Computed values

Within r2SCANh, columbite Nb2CoO6 is found to have a total magnetic moment per atom of 0.33 μ_B/atom.
Within MS2, B2 HfRu (Pm-3m) is found to have a total magnetic moment per atom of 0.00 μ_B/atom.
CdEuGeSe4 (Ama2, no. 40) was studied in PBE+D3 (remark: in its own antiferromagnetic order), where its total magnetic moment per atom equals 0.00 μ_B/atom.
Experimentally, HoFeO3 (Pnma) has a saturation moment per atom of 0.0082 μB (orthoferrite, in a saturating field, weak ferromagnetic moment of canted antiferromagnet). HoFeO3 (Pnma) was studied in PBE+U (remark: in its own antiferromagnetic order; 4f moments left out), where its total magnetic moment per atom equals 0.00 μ_B/atom.
In experiments on AlFe3 (Fm-3m), the saturation moment per atom is 1.3 μB. Within LAK, AlFe3 (Fm-3m, no. 225) is found to have a total magnetic moment per atom of 2.04 μ_B/atom.
Within OFR2, fcc Ca is found to have a total magnetic moment per atom of 0.00 μ_B/atom.
L12 Rh3Sc was studied in BLYP, where its total magnetic moment per atom equals 0.00 μ_B/atom.
Os2KO6 (Fd-3m, no. 227) was studied in SCAN (remark: in its own antiferromagnetic order), where its total magnetic moment per atom equals 0.00 μ_B/atom.
pyrophanite (TiMnO3) was studied in BEEF-vdW (remark: in its own antiferromagnetic order), where its total magnetic moment per atom equals 0.00 μ_B/atom.
AlCr2C MAX phase (P63/mmc, no. 194) was studied in r2SCAN0, where its total magnetic moment per atom equals 1.44 μ_B/atom.
Within vdW-DF2, SnVRh2 (I4/mmm, no. 139) is found to have a total magnetic moment per atom of 0.36 μ_B/atom.
Within vdW-DF3-opt2, TmPt3 (Pm-3m) (remark: 4f moments left out) is found to have a total magnetic moment per atom of 0.00 μ_B/atom.